Calculated properties

MgZn7O8 (P3m1) was studied in DFT-PBEsol, where its electron band mass equals 0.16 m_e. Within SCAN, ZnNi4Mn2Ge (C2/m, No. 12) is found to have a magnetization M of 1.1 μB/atom. Within DFT-r2SCAN, Sn (Imma) is found to have an electronic density of states near the Fermi level (within about 0.4 eV) of 0.444 states/eV per atom. Within DFT-PBE, Sn3SiO8 (R-3, No. 148) (remark: doubtful) is found to have a direction-averaged optical dielectric constant of 5.541 and a n_avg (long-wavelength limit, mean over directions) of 2.354.